Calculations on BaTm2S4 (space group Pnma) (at 300 K) with r2SCAN+rVV10 yield a κL of 4.0 W m⁻¹ K⁻¹, an isotopically pure lattice thermal conductivity of 4.0 W m⁻¹ K⁻¹, a κL at 100 nm grain size of 2.5 W m⁻¹ K⁻¹, a thermal diffusivity due to phonons of 2.6 mm²/s, a volumetric specific heat at constant volume of 1.57 MJ/(m³ K) and a heat-capacity-weighted anharmonic linewidth (% of frequency) of 1.6.
Calculations on GeIrTe (space group P2₁/c) (at T = 600 K) with DFT-r2SCAN yield a κL of 9.1 W m⁻¹ K⁻¹, an isotopically pure lattice thermal conductivity of 9.3 W m⁻¹ K⁻¹, a κL at 100 nm grain size of 5.8 W m⁻¹ K⁻¹, a thermal diffusivity due to phonons of 4.6 mm²/s, a volumetric specific heat at constant volume of 2.01 MJ/(m³ K) and a heat-capacity-weighted anharmonic linewidth (% of frequency) of 0.68.
With DFT-r2SCAN, we obtain for chromium(III) sulfide (space group P3̄1c) (at T = 600 K) an a-axis phonon thermal conductivity κph of 7.1 W m⁻¹ K⁻¹, a lattice thermal conductivity along the b axis of 7.1 W m⁻¹ K⁻¹ and a κL,c of 4.8 W m⁻¹ K⁻¹.
Calculations on CdUO4 (space group Cmmm) (at 300 K) with DFT-r2SCAN yield a κL of 9.1 W m⁻¹ K⁻¹, an isotopically pure lattice thermal conductivity of 9.2 W m⁻¹ K⁻¹, a κL at 100 nm grain size of 6.4 W m⁻¹ K⁻¹, a thermal diffusivity due to phonons of 3.8 mm²/s, a volumetric specific heat at constant volume of 2.38 MJ/(m³ K) and a heat-capacity-weighted anharmonic linewidth (% of frequency) of 2.6.
With r2SCAN+U+rVV10, we obtain for the indium chromium chloride InCrCl₆ (space group C2) (at T = 600 K) a κL of 1.5 W m⁻¹ K⁻¹, an isotopically pure lattice thermal conductivity of 1.5 W m⁻¹ K⁻¹, a κL at 100 nm grain size of 1.2 W m⁻¹ K⁻¹, a thermal diffusivity due to phonons of 0.92 mm²/s, a volumetric specific heat at constant volume of 1.67 MJ/(m³ K) and a heat-capacity-weighted anharmonic linewidth (% of frequency) of 3.7.
With DFT-r2SCAN, we obtain for 8H-ZnS (space group P63mc) (at 300 K) an a-axis phonon thermal conductivity κph of 31 W m⁻¹ K⁻¹, a lattice thermal conductivity along the b axis of 31 W m⁻¹ K⁻¹ and a κL,c of 23 W m⁻¹ K⁻¹. Measurements on ZnS (phase not stated) find a thermal conductivity of 27 W/(m K) (grade ZnS(m)). Measurements on ZnS (wurtzite, P63mc) find a thermal conductivity of 27 W/(m K) (in the basal plane).
Calculations on the copper manganese tin sulfide CuMn₃Sn₂S₈ (space group R3m) (at T = 300 K) with DFT-r2SCAN (remark: metallic, and in good metals electrons carry most of the heat; the lattice part leaves out scattering by electrons, so may be too high) yield an a-axis phonon thermal conductivity κph of 3.2 W m⁻¹ K⁻¹, a lattice thermal conductivity along the b axis of 3.2 W m⁻¹ K⁻¹ and a κL,c of 3.6 W m⁻¹ K⁻¹.
Calculations on Eu₃(BO₃)₂ (space group C2/c) (at T = 300 K) with DFT-r2SCAN yield an a-axis phonon thermal conductivity κph of 2.8 W m⁻¹ K⁻¹, a lattice thermal conductivity along the b axis of 2.9 W m⁻¹ K⁻¹ and a κL,c of 2.5 W m⁻¹ K⁻¹.
Calculations on the barium bismuth gallium oxide BaBi₂Ga₂O₇ (space group C2) (at T = 600 K) with DFT-r2SCAN yield an a-axis phonon thermal conductivity κph of 0.99 W m⁻¹ K⁻¹, a lattice thermal conductivity along the b axis of 0.88 W m⁻¹ K⁻¹ and a κL,c of 0.77 W m⁻¹ K⁻¹.
With DFT-r2SCAN, we obtain for SrCa3S4 (space group Cmmm) (at 600 K) an a-axis phonon thermal conductivity κph of 4.8 W m⁻¹ K⁻¹, a lattice thermal conductivity along the b axis of 4.2 W m⁻¹ K⁻¹ and a κL,c of 5.5 W m⁻¹ K⁻¹.
Calculations on double perovskite La₂CoFeO₆ (space group R3̄) (at T = 600 K) with r2SCAN+U yield a κL of 1.8 W m⁻¹ K⁻¹, an isotopically pure lattice thermal conductivity of 1.8 W m⁻¹ K⁻¹, a κL at 100 nm grain size of 1.7 W m⁻¹ K⁻¹, a thermal diffusivity due to phonons of 0.54 mm²/s, a volumetric specific heat at constant volume of 3.36 MJ/(m³ K) and a heat-capacity-weighted anharmonic linewidth (% of frequency) of 6.7.
Calculations on the barium cerium cobalt sulfide BaCe₂CoS₅ (space group I4/mcm) (at T = 300 K) with DFT-r2SCAN yield a κL of 1.1 W m⁻¹ K⁻¹, an isotopically pure lattice thermal conductivity of 1.1 W m⁻¹ K⁻¹, a κL at 100 nm grain size of 0.92 W m⁻¹ K⁻¹, a thermal diffusivity due to phonons of 0.67 mm²/s, a volumetric specific heat at constant volume of 1.65 MJ/(m³ K) and a heat-capacity-weighted anharmonic linewidth (% of frequency) of 4.3.
Calculations on the calcium beryllium phosphide CaBe₂P₂ (space group P3̄m1) (at T = 600 K) with DFT-r2SCAN yield an a-axis phonon thermal conductivity κph of 12 W m⁻¹ K⁻¹, a lattice thermal conductivity along the b axis of 12 W m⁻¹ K⁻¹ and a κL,c of 7.7 W m⁻¹ K⁻¹.
With DFT-r2SCAN, we obtain for the strontium gadolinium bismuth oxide Sr₂GdBiO₆ (space group P2₁/c) (at T = 300 K) a κL of 3.2 W m⁻¹ K⁻¹, an isotopically pure lattice thermal conductivity of 3.2 W m⁻¹ K⁻¹, a κL at 100 nm grain size of 2.3 W m⁻¹ K⁻¹, a thermal diffusivity due to phonons of 1.4 mm²/s, a volumetric specific heat at constant volume of 2.31 MJ/(m³ K) and a heat-capacity-weighted anharmonic linewidth (% of frequency) of 3.1.
With DFT-r2SCAN, we obtain for perovskite lanthanum indate (at T = 600 K) a κL of 2.1 W m⁻¹ K⁻¹, an isotopically pure lattice thermal conductivity of 2.1 W m⁻¹ K⁻¹, a κL at 100 nm grain size of 1.8 W m⁻¹ K⁻¹, a thermal diffusivity due to phonons of 0.76 mm²/s, a volumetric specific heat at constant volume of 2.80 MJ/(m³ K) and a heat-capacity-weighted anharmonic linewidth (% of frequency) of 7.8.
Calculations on the thallium gadolinium selenide TlGdSe₂ (space group R3̄m) (at T = 300 K) with r2SCAN+rVV10 yield an a-axis phonon thermal conductivity κph of 1.8 W m⁻¹ K⁻¹, a lattice thermal conductivity along the b axis of 1.8 W m⁻¹ K⁻¹ and a κL,c of 1.2 W m⁻¹ K⁻¹. Experimentally, TlGdSe2 (R-3m) has a thermal conductivity of 1.3 W/(m K) (lattice part).
With DFT-r2SCAN, we obtain for GdCuO3 (space group Pnma) (at 600 K) an a-axis phonon thermal conductivity κph of 3.0 W m⁻¹ K⁻¹, a lattice thermal conductivity along the b axis of 6.5 W m⁻¹ K⁻¹ and a κL,c of 3.9 W m⁻¹ K⁻¹.
Calculations on Pd2P2O7 (space group C2/c) (at 600 K) with DFT-r2SCAN yield a κL of 3.0 W m⁻¹ K⁻¹, an isotopically pure lattice thermal conductivity of 3.1 W m⁻¹ K⁻¹, a κL at 100 nm grain size of 2.4 W m⁻¹ K⁻¹, a thermal diffusivity due to phonons of 1.1 mm²/s, a volumetric specific heat at constant volume of 2.83 MJ/(m³ K) and a heat-capacity-weighted anharmonic linewidth (% of frequency) of 3.3.
Calculations on TiCoRuAl intermetallic (space group F4̄3m) (at T = 300 K) with DFT-r2SCAN yield a κL of 39 W m⁻¹ K⁻¹, an isotopically pure lattice thermal conductivity of 46 W m⁻¹ K⁻¹, a κL at 100 nm grain size of 23 W m⁻¹ K⁻¹, a thermal diffusivity due to phonons of 14 mm²/s, a volumetric specific heat at constant volume of 2.81 MJ/(m³ K) and a heat-capacity-weighted anharmonic linewidth (% of frequency) of 0.22.
Calculations on MgRuO4 (space group Pnc2) (at 300 K) with DFT-r2SCAN yield a κL of 9.4 W m⁻¹ K⁻¹, an isotopically pure lattice thermal conductivity of 9.5 W m⁻¹ K⁻¹, a κL at 100 nm grain size of 6.5 W m⁻¹ K⁻¹, a thermal diffusivity due to phonons of 3.2 mm²/s, a volumetric specific heat at constant volume of 2.94 MJ/(m³ K) and a heat-capacity-weighted anharmonic linewidth (% of frequency) of 1.7.
With r2SCAN+rVV10, we obtain for Ti₂TeSe₆ (space group C2/m) (at T = 300 K) an a-axis phonon thermal conductivity κph of 2.8 W m⁻¹ K⁻¹, a lattice thermal conductivity along the b axis of 4.2 W m⁻¹ K⁻¹ and a κL,c of 2.3 W m⁻¹ K⁻¹.
With DFT-r2SCAN, we obtain for alpha-magnesium hydride (at T = 300 K) a κL of 38 W m⁻¹ K⁻¹, an isotopically pure lattice thermal conductivity of 44 W m⁻¹ K⁻¹, a κL at 100 nm grain size of 24 W m⁻¹ K⁻¹, a thermal diffusivity due to phonons of 20 mm²/s, a volumetric specific heat at constant volume of 1.90 MJ/(m³ K) and a heat-capacity-weighted anharmonic linewidth (% of frequency) of 0.92.
With r2SCAN+rVV10, we obtain for the cesium zirconium selenide Cs₂ZrSe₃ (space group Cmcm) (at T = 300 K) a κL of 0.57 W m⁻¹ K⁻¹, an isotopically pure lattice thermal conductivity of 0.58 W m⁻¹ K⁻¹, a κL at 100 nm grain size of 0.53 W m⁻¹ K⁻¹, a thermal diffusivity due to phonons of 0.52 mm²/s, a volumetric specific heat at constant volume of 1.09 MJ/(m³ K) and a heat-capacity-weighted anharmonic linewidth (% of frequency) of 7.2.
With r2SCAN+rVV10, we obtain for 3R-molybdenum sulfide selenide (at T = 300 K) an a-axis phonon thermal conductivity κph of 68 W m⁻¹ K⁻¹, a lattice thermal conductivity along the b axis of 68 W m⁻¹ K⁻¹ and a κL,c of 3.0 W m⁻¹ K⁻¹.
With r2SCAN+U, we obtain for BaGdFe2O5 (space group Pmma) (at 300 K) an a-axis phonon thermal conductivity κph of 3.3 W m⁻¹ K⁻¹, a lattice thermal conductivity along the b axis of 4.4 W m⁻¹ K⁻¹ and a κL,c of 2.9 W m⁻¹ K⁻¹.
Calculations on the yttrium bismuth magnesium oxide YBiMg₂O₆ (space group R3) (at T = 300 K) with DFT-r2SCAN yield an a-axis phonon thermal conductivity κph of 7.8 W m⁻¹ K⁻¹, a lattice thermal conductivity along the b axis of 7.8 W m⁻¹ K⁻¹ and a κL,c of 7.5 W m⁻¹ K⁻¹.
Calculations on the ruthenium iridium oxide Ru₇IrO₁₆ (space group Immm) (at T = 300 K) with DFT-r2SCAN yield a κL of 48 W m⁻¹ K⁻¹, an isotopically pure lattice thermal conductivity of 51 W m⁻¹ K⁻¹, a κL at 100 nm grain size of 19 W m⁻¹ K⁻¹, a thermal diffusivity due to phonons of 17 mm²/s, a volumetric specific heat at constant volume of 2.83 MJ/(m³ K) and a heat-capacity-weighted anharmonic linewidth (% of frequency) of 0.42.
Calculations on BeSiAsP (space group I2₁2₁2₁) (at T = 600 K) with DFT-r2SCAN yield an a-axis phonon thermal conductivity κph of 42 W m⁻¹ K⁻¹, a lattice thermal conductivity along the b axis of 44 W m⁻¹ K⁻¹ and a κL,c of 38 W m⁻¹ K⁻¹.
Calculations on the manganese gallium aluminum sulfide MnGa₂AlS₆ (space group C2/c) (at T = 600 K) with DFT-r2SCAN yield a κL of 2.3 W m⁻¹ K⁻¹, an isotopically pure lattice thermal conductivity of 2.3 W m⁻¹ K⁻¹, a κL at 100 nm grain size of 1.6 W m⁻¹ K⁻¹, a thermal diffusivity due to phonons of 1.1 mm²/s, a volumetric specific heat at constant volume of 2.10 MJ/(m³ K) and a heat-capacity-weighted anharmonic linewidth (% of frequency) of 6.8.
Calculations on tetragonal lead tellurite (at T = 300 K) with DFT-r2SCAN yield an a-axis phonon thermal conductivity κph of 0.70 W m⁻¹ K⁻¹, a lattice thermal conductivity along the b axis of 0.70 W m⁻¹ K⁻¹ and a κL,c of 0.76 W m⁻¹ K⁻¹.
With DFT-r2SCAN, we obtain for the barium zinc iridium oxide Ba₃ZnIrO₆ (space group C2/c) (at T = 300 K) an a-axis phonon thermal conductivity κph of 2.5 W m⁻¹ K⁻¹, a lattice thermal conductivity along the b axis of 2.1 W m⁻¹ K⁻¹ and a κL,c of 2.1 W m⁻¹ K⁻¹.
Calculations on the magnesium niobium sulfide MgNb₂S₄ (space group Pnnm) (at T = 300 K) with DFT-r2SCAN yield a κL of 15 W m⁻¹ K⁻¹, an isotopically pure lattice thermal conductivity of 15 W m⁻¹ K⁻¹, a κL at 100 nm grain size of 8.7 W m⁻¹ K⁻¹, a thermal diffusivity due to phonons of 7.4 mm²/s, a volumetric specific heat at constant volume of 1.98 MJ/(m³ K) and a heat-capacity-weighted anharmonic linewidth (% of frequency) of 0.64.